First-principles data

AlN, Zr_Al-N_i associate, charge -1, spin 1/2, about C1 symmetry, nucleus: N with 4 Al at 1.82 to 1.96 Å, 4.5 Å from the atom with the most spin by r2SCAN on HSE06 geometries (remark: this charge is never the stable one; in a test radical the isotropic part was over 25% off the all-electron value) => isotropic ¹⁴N hfcc 17.1 MHz, dipolar hyperfine coupling T of ¹⁴N (A∥ = A_iso + 2T) 3.31 MHz